r2SCAN+SOC predicts that ordered YGa0.2Al0.8 (110) in #123 (7.5 Å thick film) has a workfunction of 3.7 eV.